Ca5NbN4F2 [Amm2]; r2SCAN; average electron effective mass 1.00 m₀
monoclinic Br2 Cl3 Pu1 [Cm]; r2SCAN+rVV10; average electron effective mass 29.00 m₀